Calculated properties

Crystal  Symmetry  System  Method  μ(Mo) at the transition state [μ_B]
Al2 Au1  Fm3̄m  molybdenum diffusing by the vacancy mechanism, substitutional on the Al site, paired with V_Al  optB86b-vdW on r²SCAN geometries  1.65